{"compound": "Cd3BeTe4", "space_group": "I-42m, tetragonal", "system": "Te vacancy (VTe)", "method": "DD-RSH-CAM", "remark": "further charges may be stable", "(+2/0) CTL above the VBM [eV]": 0.93, "(+2/0) CTL below the CBM [eV]": 1.48, "(0/-2) CTL above the VBM [eV]": 2.06, "(0/-2) CTL below the CBM [eV]": 0.35}